First-principles data

HSE06 gives Li4OBrCl (Cmcm) a formation energy referenced to the I4/mmm phases of Li<sub>4</sub>OBr<sub>2</sub> and Li<sub>4</sub>OCl<sub>2</sub> of 5.822 meV per atom.